formula; symmetry; functional; P–O nearest-neighbor distance [Å]; Cr–O nearest-neighbor distance [Å]; Cs–O nearest-neighbor distance [Å]
CsCrP2O7; P21/c; r2SCAN+U; 1.50; 1.96; 2.94